First-principles data

PBE run on monoclinic Hg4ZnTe5 (Cm), V_Te× defect (site 2 of 5), 30-atom cell finished: mean outward shift of the defect site's first shell of neighbours = 0.122 Å, largest shift of a host atom = 2.067 Å
PBEsol run on A15 Nb3In, V_In× defect, 32-atom cell finished: mean outward shift of the defect site's first shell of neighbours = -0.068 Å, largest shift of a host atom = 0.068 Å
PBEsol run on monoclinic AlGa3O6 (Cm), V_Ga× defect (site 3 of 3), 30-atom cell finished: mean outward shift of the defect site's first shell of neighbours = 0.093 Å, largest shift of a host atom = 0.204 Å
PBEsol run on FePd (R-3m), neutral Fe-on-Pd antisite, 32-atom cell finished: mean outward shift of the defect site's first shell of neighbours = -0.032 Å, largest shift of a host atom = 0.044 Å
PBE run on Zr2GeSiO8 (I-4), neutral Ge-on-Zr antisite (site 2 of 2), 24-atom cell finished: mean outward shift of the defect site's first shell of neighbours = -0.033 Å, largest shift of a host atom = 0.100 Å
PBE run on SnGeSi4N8 (Pm), neutral Ge-on-Si antisite (site 2 of 4), 28-atom cell finished: mean outward shift of the defect site's first shell of neighbours = 0.082 Å, largest shift of a host atom = 0.090 Å
PBEsol run on MnFeNi (P3m1), neutral Fe-on-Mn antisite, 27-atom cell (remark: doubtful) finished: mean outward shift of the defect site's first shell of neighbours = 0.004 Å, largest shift of a host atom = 0.019 Å
PBEsol run on In3Al5Sb8 (Pm), neutral Al-on-Sb antisite (site 8 of 8), 32-atom cell finished: mean outward shift of the defect site's first shell of neighbours = -0.102 Å, largest shift of a host atom = 0.173 Å
PBEsol run on Cd2HgS3 (P3m1), neutral S vacancy (site 6 of 6), 36-atom cell finished: mean outward shift of the defect site's first shell of neighbours = -0.419 Å, largest shift of a host atom = 0.705 Å
PBE run on SrRuO3 (Cmcm), neutral Sr vacancy, 30-atom cell finished: mean outward shift of the defect site's first shell of neighbours = 0.083 Å, largest shift of a host atom = 0.207 Å
PBE run on tetragonal CuBiOTe (P4/nmm), V_Te× defect, 32-atom cell finished: mean outward shift of the defect site's first shell of neighbours = -0.319 Å, largest shift of a host atom = 0.321 Å
r²SCAN run on tetragonal Lu2Pd2Pb (P4/mbm), V_Pd× defect, 30-atom cell finished: mean outward shift of the defect site's first shell of neighbours = -0.027 Å, largest shift of a host atom = 0.129 Å
r²SCAN run on theta-tantalum nitride, V_Ta× defect, 36-atom cell finished: mean outward shift of the defect site's first shell of neighbours = 0.100 Å, largest shift of a host atom = 0.156 Å
PBEsol run on orthorhombic InGa3As4 (Amm2), V_Ga× defect (site 2 of 2), 32-atom cell finished: mean outward shift of the defect site's first shell of neighbours = -0.255 Å, largest shift of a host atom = 0.317 Å
PBEsol run on trigonal Co2NiSi6 (P-3m1), V_Si× defect (next to 3 Co, 1 Ni and 6 Si), 36-atom cell finished: mean outward shift of the defect site's first shell of neighbours = -0.009 Å, largest shift of a host atom = 0.093 Å
PBEsol run on rhombohedral strontium titanate (R3m), V_Ti× defect, 35-atom cell finished: mean outward shift of the defect site's first shell of neighbours = 0.112 Å, largest shift of a host atom = 0.200 Å